When LiCuIn₂Te₄ (space group Pc, #7) is calculated with r2SCAN+rVV10, the bulk elastic modulus is 37 GPa.
When Na₄NbB₃N₆ (space group Im3̄m, #229) is calculated with r2SCAN, the bulk elastic modulus is 146 GPa.
When Mn₂CoRh (space group Immm, #71) is calculated with r2SCAN, the bulk elastic modulus is 139 GPa.
When Mn₂Co₄SbAs (space group P4/mmm, #123) is calculated with r2SCAN, the bulk elastic modulus is 190 GPa.